Calculated properties

I-42d SiO2(100) on Cmcm CaPtO3(010) by r2SCAN+rVV10 -> ideal work of separation (W_sep) 1.71 J/m^2, interface dipole barrier -0.06 eV
Y2HgOsO8 (Cmmm) by r2SCAN shifted to the HSE06 gap -> linear absorption coefficient (direct transitions, 589 nm) 21 per μm
GeMnSr (P4/nmm) by r2SCAN + spin-orbit coupling -> orbital moment per Mn atom (M ∥ c) 0.013 Bohr magnetons, orbital magnetic moment of manganese with spins along the a axis 0.010 Bohr magnetons
AuIn4Pt3Sr2 (P-4m2) by r2SCAN -> size of the Au NMR quadrupolar coupling CQ 256 MHz, highest nuclear quadrupole resonance frequency of gold 128 MHz